Computed values

Compound	Symmetry	System	Theory	Remark	Result
IGZO (InGaZnO4)	P2/m, #10	oxygen self-interstitial complexed with hafnium at the indium position (O_{i}–Hf_{In}), Ga and Zn ordered in rows, charge 0, spin 1/2, on the In site with 6 O at a mean 2.19 Å, about Cs symmetry, nucleus: Ga with 5 O at 1.87 to 2.16 Å, 4.45 Å from the atom with the most spin, mean of 2 alike	PBEsol on HSE06 geometries	this charge is never the stable one; the isotropic part lacks core polarization	isotropic ⁶⁹Ga hyperfine coupling a -0.73 MHz; axial ⁶⁹Ga hyperfine coupling b (A∥ = a + 2b) 0.27 MHz
amorphous mixed oxide of indium, gallium and zinc in the atomic proportions 1:1:4	-	Zn atom (with a share of the trapped electrons; neighbours O at 1.96, 2.09 and 2.19 Å; nearest metal Ga at 2.57 Å; 1.72 Å from the defect) at an O vacancy (charge 0; the missing O was bonded to 1 In, 1 Ga and 2 Zn; nearest metals Ga at 1.6 Å, Zn at 1.7 Å, In at 2.4 Å, Zn at 2.6 Å and Zn at 3.3 Å)	LAK ΔSCF on r2SCAN geometries	not checked against measurements; a learned potential made the glass	core-level Zn 2p binding-energy shift (relative to its element's mean in the defect-free film) 0.38 eV